{"compound": "hydroxylated m-ZrO2(-111) slab with 4.5 bridge-bonded OH per nm² of surface", "system": "I atom (bonded to Si) of intact adsorbed SiH2I2, at a coverage of 0.75/nm²", "method": "r2SCAN on r2SCAN+rVV10 geometries", "remark": "at best metastable, as a reacted form is lower; a bond of the surface opens", "ground-state partial charge on I from Bader analysis [e]": -0.59, "final-state partial charge on I from Bader analysis, including the charge of the core hole [e]": 0.10, "Bader electrons gained by the adsorbate upon core-hole creation (overestimates the charge transfer)": 0.19}
{"compound": "OsAl", "space_group": "Pm-3m", "system": "interstitial iodine (I_i) diffusion, I substituting for Al and displacing it when at rest, top saddle along the 3D diffusion path, I bonded to 3 Os and 6 Al, host Os shifted off ideal lattice positions", "method": "r2SCAN", "q_Bader(I) [e]": -0.63, "volume of the I atom's Bader basin [Å^3]": 19.2}
{"compound": "TiAl3", "space_group": "I4/mmm", "system": "iodine interstitial defect, energetically most favorable site, I dislodges Al and takes its place, 4 Ti and 8 Al around I, host Al moved off regular sites", "method": "r2SCAN", "q_Bader(I) [e]": -1.17, "volume of the I atom's Bader basin [Å^3]": 25.8}
{"compound": "TiSi", "space_group": "Pnma", "system": "iodine interstitial defect, a further low-energy defect structure, host Si dislodged to an off-lattice position by I taking its site, 7 Ti and 4 Si around the I atom, which lies 0.10 Å from the closest ideal Si site", "method": "r2SCAN", "q_Bader(I) [e]": -0.92, "volume of the I atom's Bader basin [Å^3]": 24.0}